Calculated properties

InGa3Al4As8 (Pm, no. 6) by r²SCAN+SOC => calculated widest gap near the Fermi level 1.145 eV, calculated gap between filled and empty levels 1.145 eV
MgPt4Zn2Ge (P4/mmm, no. 123) by DFT (PBEsol) => density of states within about 0.4 eV of the Fermi level 0.281 states/eV per atom, shear modulus (Hill average) 67.77 GPa, Young's modulus (Hill average) 180.9 GPa, elastic constant C11 256.4 GPa, elastic constant C12 151.1 GPa, elastic constant C13 147.0 GPa
La8Ge5As (I-4, no. 82), neutral vacancy on the La sublattice (site 2 of 2), 28 atoms per supercell, pure elements as reference by r²SCAN+SOC (remark: doubtful: it includes the strain energy of another functional's geometry) => defect formation energy 2.76 eV
Sr2Ca2Au (C2/m, no. 12), neutral vacancy on the Au sublattice, 30 atoms per supercell, pure elements as reference by r²SCAN+SOC (remark: doubtful: it includes the strain energy of another functional's geometry) => defect formation energy 2.01 eV
InGa6P2As5 (Imm2, no. 44) by optB88-vdW => calculated widest gap near the Fermi level 0.371 eV, calculated gap between filled and empty levels 0.371 eV
Cu5Zn2Al(100) surface (I4/mmm, no. 139), film thickness 7.4 Å by hybrid DFT (HSE06) => work function 4.29 eV
ordered Sn0.25Ge0.75O2 (P2/m, no. 10), Cl replacing O (site 3 of 4), 1 in every 32 substituted by DFT (r2SCAN) => lattice constant a 4.552 Å, lattice constant b 2.992 Å, lattice constant c 9.147 Å, mean distance from the doped site to its 3 nearest neighbours 2.267 Å, change in volume per atom 4.052 %
FrGaP(100) surface (Immm, no. 71), film thickness 5.8 Å by r²SCAN+SOC => density of states within about 0.2 eV of the Fermi level 0.533 states/eV per atom
MnRhTe(110) surface (F-43m, no. 216), film thickness 8.6 Å by DFT (PBEsol) => density of states within about 0.2 eV of the Fermi level 0.465 states/eV per atom, spin polarisation near the Fermi level 89.02 %, largest spin moment on one atom 3.925 μB
HgZnSSe (Cm, no. 8) by vdW-DF-C09 (remark: doubtful: the gap is so narrow that the bands may be inverted) => hole mass (harmonic mean over directions) 0.103 m_e
TiSn3S8 (P2/m, no. 10), isolated sheet, layer number N = 1 by DFT (LDA) => mean electron mass 0.41 electron masses
Ca3AsClBr2 (P4/mmm, no. 123), Ge replacing As, 1 in every 4 substituted by hybrid DFT (HSE06) (remark: doubtful) => calculated widest gap near the Fermi level 1.311 eV, calculated gap between filled and empty levels 0.417 eV
CoNi4Cu (P4/mmm, no. 123) by SevenNet-l3i5 (machine-learned potential) (remark: without LO-TO splitting) => top optical phonon 325 cm⁻¹
CdHgZn2Te4(010) surface (Cm, no. 8), film thickness 11.1 Å by mBEEF => calculated smallest direct gap 1.481 eV
In4GaAs2Sb3(100) surface (Imm2, no. 44), film thickness 8.9 Å by DFT (LDA) => calculated band gap 0.58 eV
BeCdZn2S4 (Cm) by DFT (r2SCAN) => lattice constant a 25.23 Å, lattice constant b 3.789 Å, lattice constant c 6.594 Å
BaCu2Ga5(010) surface (Immm, no. 71), film thickness 14.2 Å by r²SCAN+SOC => density of states within about 0.2 eV of the Fermi level 0.287 states/eV per atom
Zn3STe2 (P63mc, no. 186), neutral interstitial H, supercell size: 36 atoms by TM (remark: doubtful: the moment doesn't fit the electron count, so bands are partly filled on this k-mesh) => net spin moment of the cell 0.879 μB, largest spin moment on one atom 0.175 μB
ordered Cd0.8Zn0.2S (Imm2, no. 44) by DFT (PBEsol) => bulk modulus 64 GPa
ReAuGa2 (Pmma, no. 51) by hybrid DFT (HSE06) => calculated band gap 0.00 eV
ordered Hg0.6Zn0.4Te(100) surface (C2, no. 5), film thickness 20.0 Å by HISS => ionization potential 5.94 eV
Zr3O, (10-10) film, about 8 Å thick by DFT (LDA) => density of states within about 0.2 eV of the Fermi level 0.808 states/eV per atom
SnSb2Te4 (R-3m, no. 166), Mo replacing Sn, 1 in every 4 substituted by rVV10 (remark: doubtful) => substitution energy 2.12 eV
V2MoCr (Fm-3m, no. 225) by HSE12s => density of states within about 0.4 eV of the Fermi level 0.837 states/eV per atom